First-principles data

Y3Mn2Ge7 (space group P2/m, no. 10), neutral manganese vacancy, 24-atom supercell; DFT-PBEsol; density of states within about 0.4 eV of the Fermi level 0.636 states/eV per atom; spin polarisation near the Fermi level 2.78 %; net spin moment of the cell 0.936 μB; largest spin moment on one atom 1.632 μB
In7AlP6As2 (space group R3m); DFT-r2SCAN; lattice constant a 4.173 Å; lattice constant c 81.88 Å
RuIrO4 (space group Cmmm, no. 65); DFT-r2SCAN; lattice constant a 6.350 Å; lattice constant b 6.360 Å; lattice constant c 3.148 Å; density 9.335 g/cm³; mean distance to the nearest neighbour 1.953 Å; shortest distance between two atoms 1.940 Å
BaPd2Sb2 (space group P4/nmm, no. 129), substitutional lead on the antimony site (4-fold site), site fraction 1/12; PET-OMat-S (machine-learned potential); substitution energy 0.6 eV
Hf2ZrSnS8 (space group C2/m, no. 12); r2SCAN+D3(BJ)-ATM+SOC; computed band gap 1.0 eV
Ti3GaN(100) (space group P4/mbm, no. 127), 14.1 Å thick layer; DFT-PBEsol; density of states within about 0.2 eV of the Fermi level 0.930 states/eV per atom
SnTiO3 (space group P-1, no. 2), substitutional bismuth on the tin site, site fraction 1/6; PET-OMat-S (machine-learned potential); substitution energy 1.2 eV
Bi3Sb3S4Te5 (space group P1), Mg substituting for Bi (next to 3 S and 3 Te), 1 in 6; BEEF-vdW (remark: doubtful: it includes the strain energy of another functional's geometry); substitution energy -1.2 eV
Yb2NbAsO8 (space group I-4m2); MACE-MPA-0 (machine-learned potential); volume 15 Å³/atom
SiC (space group Amm2, no. 38), neutral carbon vacancy (next to 4 Si), 48-atom supercell; DFT-HSE06; mean outward shift of the defect site's first shell of neighbours -0.070 Å; largest shift of a host atom 0.256 Å
TiTa2W4(001) (space group C2/m, no. 12), 7.1 Å thick layer; DFT-r2SCAN; computed band gap 0.0 eV
MgYAl(10-10) (space group P-62m, no. 189), 12.6 Å thick layer; DFT-r2SCAN; surface energy 1.4 J/m2
HfPdSi(10-10) (space group P-62m, no. 189), 18.9 Å thick layer; rev-vdW-DF2; work function 4.3 eV
ScFe6Ge4 (space group R-3m, no. 166); DFT-PBEsol (remark: not the ground state); bulk modulus 161 GPa
MnWO4 (space group Cmcm, no. 63); RS-DDH (remark: not the ground state); computed widest gap near the Fermi level 4.762 eV; computed gap between filled and empty levels 4.762 eV; largest spin moment on one atom 4.406 μB; vs expt.: MnWO4 (P2/c): ordered moment 4.42 μB (for Mn)
In8Ge2Sb4SeS (space group Amm2, no. 38); BEEF-vdW (remark: doubtful: it includes the strain energy of another functional's geometry); energy of mixing from In4GeSb2Se and In4GeSb2S in the I-42m structure 0.783 meV/atom